DFT results

low-density a-InGaZnO4 model with ρ = 5.53 g·cm⁻³, Zn atom (with a share of the trapped electrons; neighbours O at 1.90 and 1.94 Å; nearest metal Ga at 2.57 Å; 1.44 Å from the defect) at an O vacancy (charge 0; the missing O was bonded to 1 In, 1 Ga and 1 Zn; nearest metals Zn at 1.4 Å, Ga at 1.7 Å, In at 1.9 Å, Zn at 2.8 Å and Zn at 3.4 Å) by HSE06 ΔSCF on r2SCAN geometries (remark: not checked against measurements; a learned potential made the glass) → Zn 2p core-level shift (CLS) from the mean Zn binding energy in the pristine film 0.33 eV